DFT results

An ordered monolayer of the aminosilane C15H35NOSi (O-H* + R-SiMe2(NMe2) → O-SiMe2R* + HNMe2, R = 11-hydroxyundecyl) on (101) surface of α-cristobalite SiO2 with a single-silanol density of 4.9 nm⁻² (2.45 molecules/nm², 2 per cell) was studied in BEEF-vdW on rev-vdW-DF2 geometries (remark: not checked against measurements), where its energy of reaction per attached molecule starting from the unfunctionalised substrate and the gas (negative if downhill) equals -1.46 eV.